First-principles data

compound; symmetry; system; theory; remark; result
MgGa2GeN4; I-42m; electrons; HSE06 with spin–orbit coupling; -; "Seebeck coefficient at 900 K (doping 1e+18 per cm³) -445 μV/K; Seebeck coefficient at 900 K (doping 1e+19 per cm³) -252 μV/K; Seebeck coefficient at 900 K (doping 1e+20 per cm³) -95 μV/K"
Ag2CdGeTe2Se2; Fmm2, No. 42; hole-type charge carriers; r2SCAN with spin–orbit coupling; The undoped crystal's own electrons and holes change the coefficient by 10 μV/K or more up to 10¹⁹ per cm³ at 300 K, up to 10²⁰ at 600 K and up to 10²⁰ at 900 K, and the second set's often at heavier doping and lower temperature too. Those values, of which some even have their sign reversed, hang on the gap, and on giving electrons and holes the same relaxation time. r2SCAN usually makes a gap too narrow. HSE06 gives these bands a gap of 0.41 eV; "Seebeck coefficient at 900 K (doping 1e+18 per cm³) -36 μV/K; Seebeck coefficient at 900 K (doping 1e+19 per cm³) 4 μV/K; Seebeck coefficient at 900 K (doping 1e+20 per cm³) 209 μV/K; Seebeck coefficient at 900 K (doping 1e+21 per cm³) 117 μV/K"